r2SCAN gives an O atom (bonded to 3 Ga; 3.81 Å from the defect) at interstitial H (charge -1; as a hydroxyl; nearest metals Ga at 2.4 Å, Ga at 2.5 Å, Ga at 2.6 Å, Ga at 3.1 Å and Ga at 3.2 Å) in a-GaZnO (Ga:Zn = 5:1) (remark: such values missed their lab check; a learned potential made the glass; metals trap two of the electrons; includes a lasting rearrangement of the glass) a NQCC C_Q for ¹⁷O of 6.19 MHz and an electric field gradient asymmetry parameter of 0.41.
HSE06 on r2SCAN geometries predicts that an O atom (bonded to 3 Ga at 1.86 to 1.95 Å) in amorphous In-Ga oxide (In:Ga = 1:2) (defect-free, quenched sample 4) (remark: such values missed their lab check; a learned potential made the glass) has a NQCC C_Q for ¹⁷O of 3.99 MHz.
HSE06 on r2SCAN geometries gives an O atom (bonded to 3 Ga; to 4 Ga without the defect; 3.37 Å from the defect) at an O vacancy holding one H (charge -1; as H on metal; the missing O was bonded to 2 Ga and 1 Zn; nearest metals Ga at 1.3 Å, Ga at 1.7 Å, Zn at 2.1 Å, Ga at 3.0 Å and Ga at 3.5 Å) in non-crystalline In–Ga–Zn oxide with [In]:[Ga]:[Zn] = 1:4:1 (remark: such values missed their lab check; a learned potential made the glass; metals trap two of the electrons, and in HSE06 such forms are almost never as stable as charge +1) a NQCC C_Q for ¹⁷O of 5.67 MHz.
HSE06 on r2SCAN geometries gives an O atom (bonded to 4 In at 2.10 to 2.46 Å) in amorphous In2O3 (defect-free, quenched sample 7) (remark: such values missed their lab check; a learned potential made the glass) a NQCC C_Q for ¹⁷O of -2.89 MHz.
HSE06 on r2SCAN geometries predicts that an O atom (neighbours In at 2.03 Å (which has 5 O), In at 2.06 Å (5 O), In at 2.10 Å (5 O); 2.82 Å from the defect) at an O vacancy holding one H (charge +1; as H on metal; the missing O was bonded to 3 In; nearest metals In at 2.1 Å, In at 2.3 Å, In at 2.5 Å, Zn at 3.4 Å and In at 3.5 Å) in non-crystalline In–Ga–Zn oxide with [In]:[Ga]:[Zn] = 5:1:6 (remark: such values missed their lab check; a learned potential made the glass) has a NQCC C_Q for ¹⁷O of 6.17 MHz and an electric field gradient asymmetry parameter of 0.35.
LAK on r2SCAN geometries predicts that an O atom (bonded to 3 In and 1 Ga; 3.58 Å from the defect) at an O vacancy (charge +2; the missing O was bonded to 3 In and 1 Ga; nearest metals In at 2.3 Å, Ga at 2.4 Å, In at 2.5 Å, In at 3.2 Å and Ga at 3.5 Å) in a-InGaO (In:Ga = 2:1) (remark: such values missed their lab check; a learned potential made the glass) has a NQCC C_Q for ¹⁷O of 2.52 MHz.
r2SCAN gives an O atom (bonded to 4 Zn; 3.39 Å from the defect) at an O vacancy holding one H (charge +1; as H on metal; the missing O was bonded to 1 Ga and 2 Zn; nearest metals Ga at 1.7 Å, Zn at 1.9 Å, Zn at 2.1 Å, Ga at 3.2 Å and Zn at 3.2 Å) in amorphous Ga-Zn oxide (Ga:Zn = 1:5) (remark: such values missed their lab check; a learned potential made the glass; the sign means little, as η is near 1) a NQCC C_Q for ¹⁷O of 2.53 MHz and an electric field gradient asymmetry parameter of 0.98.
LAK on r2SCAN geometries predicts that an O atom (bonded to 3 Zn; to 4 Zn without the defect; 3.81 Å from the defect) at an O vacancy holding one H (charge +1; as H on metal; the missing O was bonded to 1 In and 3 Zn; nearest metals Zn at 2.0 Å, Zn at 2.1 Å, In at 2.4 Å, Zn at 2.8 Å and Zn at 3.4 Å) in amorphous In-Zn oxide (In:Zn = 1:3) (remark: such values missed their lab check; a learned potential made the glass) has a NQCC C_Q for ¹⁷O of 2.89 MHz.